Simulation summary

hydroxylated (0001) surface of α-Al2O3 with a bridging OH density of 15.3 nm⁻², surface Al atom (bonded to 5 O, and to N of the adsorbate; 0.9 Å below the adsorbate-free surface's top heavy atom) beside the adsorbed product of the step OH* + aniline → NHPh* + H2O, 0.73 nm⁻² coverage; r²SCAN ΔSCF on r²SCAN+rVV10 geometries (remark: the product may have lower forms); E_B(Al 2p3/2) − E_B(substrate Al 2p3/2): -0.31 eV; initial-state component of the Al 2p3/2 binding energy shift with respect to the substrate line: -0.30 eV; final-state contribution to the Al 2p3/2 core-level shift relative to the substrate peak: -0.01 eV